Q: What does PET-MAD-S 1.6 (machine-learned potential) give for CdNa2Cs2P2 (No. 166)?
A: The energy of formation is -0.4 eV/atom.

Q: What does GGA-PBEsol give for BiGaMg (No. 216) (remark: doubtful: two programs disagree under PBEsol)?
A: The Poisson's ratio (Hill average) is 0.405.

Task: estimate the GGA-PBEsol result for ordered Mg0.25Cd0.25Zn0.5Se0.5S0.5 (No. 5) (-0.75% biaxial strain in the (001) plane).
Answer: energy relative to the unstrained cell 0.657 meV/atom and mean in-plane stress, positive in tension -0.614 GPa

Task: estimate the r²SCAN result for PbCaTe2 (No. 166).
Answer: energy of formation -1.2 eV/atom

Q: What does DFT-LDA give for Ga2AlBAs4 (P-42m)?
A: The energy of formation is -0.2 eV/atom.

Task: estimate the GGA-PBEsol result for MgCsRbBrCl3 (No. 107) (+3% biaxial strain in the (001) plane).
Answer: energy relative to the unstrained cell 6.775 meV/atom and mean in-plane stress, positive in tension 1.164 GPa

Q: What does r²SCAN give for ordered Sc0.25In0.5Al0.25N (No. 65) (at 4.5 GPa) (remark: without LO-TO splitting)?
A: The top optical phonon is 688 cm-1.

Task: estimate the HISS result for Na2AgTlBr6 (R3).
Answer: elastic constant C44 5.19 GPa, highest zone-centre vibration of the computed cell 161.8 cm⁻¹, Poisson's ratio (Hill average) 0.390, longitudinal speed of sound in a polycrystal 2.568 km/s, transverse speed of sound in a polycrystal 1.090 km/s and elastic Debye temperature 118.6 K

Q: What does Stillinger-Weber (force field) give for ordered CdS0.5Te0.5 (No. 115) (+3.6% uniaxial strain along [100])?
A: The volume is 30 Å³/atom.

Q: What does SCAN+rVV10 give for ordered Hf0.5Ti0.5S2 (No. 164) (+2.4% biaxial strain in the (0001) plane)?
A: The energy relative to the unstrained cell is 12.04 meV/atom and the mean in-plane stress, positive in tension is 3.922 GPa.

Q: What does TM give for CuPt2W (No. 123) (+1.5% biaxial strain in the (100) plane)?
A: The density of states within about 0.2 eV of the Fermi level is 0.471 states/eV per atom, the mean Fermi velocity is 5.537 10⁵ m/s, the energy relative to the unstrained cell is 8.281 meV/atom and the mean in-plane stress, positive in tension is 6.929 GPa.

Q: What does GGA-PBEsol give for AlIr2Sr2Si (No. 99) (-1.5% biaxial strain in the (001) plane) (remark: without LO-TO splitting)?
A: The top optical phonon is 373 cm-1.